Calculated properties

Zn2SSe in Cm, #8 by Stillinger-Weber (force field) => volume 21.5 Å³ per atom
ThCo2Ge2 in P4/nmm, #129, spins ferromagnetic by r²SCAN (remark: doubtful) => formation energy -0.53 eV per atom
Hf2ZrGeO8 in Cm, on the lattice of Hf2TiGeO8 by mBJ (remark: doubtful) => hole mass (harmonic mean over directions) 6.893 m_e
Sn2CO6 in C222, #21 by revPBE (remark: doubtful) => hole mass (harmonic mean over directions) 5.284 m_e
Cd3SSeTe in P3m1, #156, -3% biaxial strain in the (11-20) plane, other dimensions held by PBEsol => mean distance to the nearest neighbour 2.560 Å, shortest distance from Se to its first shell of neighbours 2.568 Å, longest distance from Se to its first shell of neighbours 2.595 Å
Li3AlGa2S6, ultrathin sheet by r²SCAN+rVV10 => calculated smallest direct gap 3.238 eV
HfZrTi2Ge4Si4 in C222, #21, +0.75% uniaxial strain along [010] by r²SCAN => lattice constant a 8.641 Å, lattice constant b 8.915 Å, lattice constant c 5.022 Å, density 6.596 g/cm³, mean distance to the nearest neighbour 2.640 Å, shortest distance from Ti to its first shell of neighbours 2.668 Å
rhombohedral Sb in R-3m, #166, -1% biaxial strain in the (0001) plane by SCAN => calculated band gap 0.00 eV [measured: unstrained Sb (amorphous): band gap 0.1 eV]
Cd2HgS3 in Imm2, #44, -0.75% biaxial strain in the (001) plane by PBEsol => energy relative to the unstrained cell 0.413 meV/atom, mean in-plane stress, positive in tension -0.355 GPa
TlCu6VO8 in Imm2, #44 by r²SCAN => calculated gap between filled and empty bands at the mesh's k-points, which can be wider than the band gap (0 if under 0.1 eV) 0.00 eV
Zn2Cl3Br in P3m1, #156 by PBE+D3(BJ) => lowest optical phonon at the zone centre (negative if imaginary) 18.70 cm⁻¹, mean electronic relative permittivity 3.800
FeGeSi in Cmmm, #65 by PET-OMat-S (machine-learned potential) => bulk modulus 140 GPa
Cs3K3O2Br2 in Fmmm, #69 by SevenNet-0+D3(BJ) (machine-learned potential) (remark: without LO-TO splitting) => highest zone-center phonon frequency 298 cm⁻¹
Sr4HgCdGe2 in R-3m, #166 by PBE => volume 31.3 Å³ per atom
LiIn3 in Pm-3m, #221, on the lattice of YIn3 by r²SCAN (remark: doubtful) => density of states within about 0.2 eV of the Fermi level 0.470 states/eV per atom, mean Fermi velocity 10.43 10⁵ m/s
Cs2TlPb3I9 in P-3m1, #164 by PBE (remark: without LO-TO splitting) => highest zone-center phonon frequency 120 cm⁻¹